{"formula": "triclinic ordered KMg0.5Hg0.5I3", "sg": "No. 1", "xc": "r2SCAN+rVV10", "electrons per atom (filled shells, K 3p)": 6.0, "band centre from the valence band top (filled shells, K 3p) [eV]": -12.84, "electrons per atom (filled shells, Hg 5d)": 10, "band centre from the valence band top (filled shells, Hg 5d) [eV]": -6.04, "electrons per atom (filled shells, I 5p)": 5.6, "band centre from the valence band top (filled shells, I 5p) [eV]": -1.19}